Computed values

1. amorphous gallium zinc oxide with an atomic Ga:Zn ratio of 2:1, O atom (bonded to 3 Ga at 1.87 to 2.01 Å), non-defective cell, melt-quench realization 6: r2SCAN with semicore states (remark: such values missed their lab check; a learned potential made the glass) ¹⁷O quadrupole coupling constant (C_Q) 5.18 MHz
2. gas-phase reaction W(OH)3Br2 + H2O → W(OH)4Br + HBr: ωB97X-D3(BJ) transition-state entropy at 298 K and 1 bar (relative to the separated reactants, doublet path, step 1 of 2) -167.1 J/(mol K), zero-point contribution to the transition-state enthalpy (relative to the separated reactants, doublet path, step 1 of 2) 5.0 kJ/mol
3. α-Al2O3 (R-3c), Cl on O's site next to Ge on Al's site, charge +1, spin 1/2, about C1 symmetry, nucleus: O with 3 Al at 1.86 to 1.98 Å and 1 Ge at 1.95 Å, 1.95 Å from the atom with the most spin: r2SCAN on HSE06 geometries (remark: this charge is never the stable one; in a test radical the isotropic part was over 25% off the all-electron value) a_iso(¹⁷O) -114 MHz, anisotropic ¹⁷O hyperfine coupling constant b (A∥ = a + 2b) -19.8 MHz
4. bare (0001)-oriented Ru, band of the antisymmetric Ga-C stretch of CH3 bonded to Ga (one mode per cell) at the reacting site after the step GaMe3 → GaMe2* + Me*, supercell cross-section 1.0 nm²: rev-vdW-DF2 (remark: the product may have lower forms) mean bond distance of the stretching bonds 2.004 Å
5. Cl/Au(100) with 11.9 Cl atoms nm⁻² adsorbed on the originally clean surface, reaction 1/2 Cl2(g) → Cl(surface), 1.34 nm^2 surface supercell: rev-vdW-DF2//r2SCAN+rVV10 (remark: r2SCAN+rVV10 missed its lab check; a rebuilt layer, which a real surface needn't reach) average ΔE of reaction over the coverage range from zero to the present coverage -0.85 eV, average reaction energy from 8.9 per nm² to this coverage -0.50 eV
6. Mn-doped 3C-SiC (F-43m) with 3.12% of the C sites substituted (1.5×10²¹ cm⁻³), periodic array of neutral dopants, at the undoped r2SCAN lattice, site symmetry m, no spin-orbit coupling: HSE06 on r2SCAN geometries (remark: not checked against measurements; another form is close in energy, and other methods may prefer it) doping-induced shift ΔE of the lowest sublevel of the split CB edge for minority-spin electrons -1.078 eV, weight of the conduction band minimum (CBM) state in its lowest split level, minority spin 8 %, doping-induced shift of the second-lowest level of the split conduction band edge (minority spin) -0.713 eV, spectral weight of the second-lowest CBM-derived level (minority spin) 10 %, minority-spin doping-induced shift of the third-lowest split conduction band edge level 0.040 eV, minority-spin spectral weight of the third-lowest level of the split bottom of the conduction band 31 %
7. NiGa (Pm-3m, cubic), (111) cleavage, cleaved between atomic layers 0.83 Å apart, one surface Ga-terminated and the other Ni-terminated: r2SCAN+rVV10 on r2SCAN geometries (remark: not checked against measurements) work of cleavage into two relaxed (1×1) surfaces 3.77 J m⁻², sum of the unrelaxed surface energies of the two cleavage faces (γ1 + γ2) 4.27 J m⁻², ideal cleavage strength (rigid separation, estimated at the opening where the r2SCAN stress peaks) 22.7 GPa
8. H-covered diamond(110), neutral Sn atom on C's site, 1.07 nm² cell: r2SCAN+rVV10 (remark: includes a rearrangement of the surface) average length of the bonds to the host lattice formed by tin in the topmost atomic plane 2.08 Å